Computed values

| Compound | Space group | Case | Method | Remark | Ballistic Landauer conductance per unit width at μ − E_F = -0.2 eV [G₀/nm] | Ballistic Landauer conductance per unit width at μ − E_F = -0.1 eV [G₀/nm] | Ballistic Landauer conductance per unit width at μ − E_F = +0.1 eV [G₀/nm] | Ballistic Landauer conductance per unit width at μ − E_F = +0.2 eV [G₀/nm] |
|---|---|---|---|---|---|---|---|---|
| IrAl | Pm-3m | freestanding 1.12 nm thick membrane with (111) surface orientation, made, 13 atomic layers, both faces Al-terminated, 300 K, current along [10-1] | PBEsol on rescaled r2SCAN geometries | not checked against measurements | 9.63 | 8.97 | 7.16 | 6.98 |